Formula & Case & Functional & Remark & Ir 4f7/2 XPS peak position on a Fermi-referenced binding-energy scale calibrated with one measured line [eV] & E$_{B}$(Ir 4f7/2) − E$_{B}$(substrate Ir 4f7/2) [eV] \\
\hline
Ir(111) with one fcc-bound O atom per four top-layer Ir atoms (2×2 periodicity) & surface Ir atom (bonded to 9 Ir, and to I of the adsorbate; 1.3 Å below the adsorbate-free surface's top heavy atom; one of 3 alike) beside reacted HI (split into I (on Ir) and H (on O)), adsorbed at a surface density of 0.98 × 10¹⁴ per cm² & PBEsol ΔSCF on r²SCAN+rVV10 geometries & its lab check passed, but had no case like this; other products may be lower & 60.49 & -0.32 \\